formula & symmetry & case & theory & remark & result \\
\hline
AgAsBa & No. 194 & -1.5% biaxial strain in the (10-10) plane & HSEsol & - & theoretical smallest direct gap 0.590 eV \\
sodium bisulfide & No. 57 & - & PBE+D3(BJ) & - & theoretical band gap 3.2 eV \\
Li$_{2}$NiS$_{4}$Ti & No. 10 & -1% uniaxial strain along [001] & DFT-PBEsol & - & volume 15 Å³ per atom \\
CaO$_{6}$SrTi$_{2}$ & No. 121 & +0.8% biaxial strain in the (001) plane & DFT-PBEsol & doubtful & hole mass (harmonic mean over directions) 1.857 m_e \\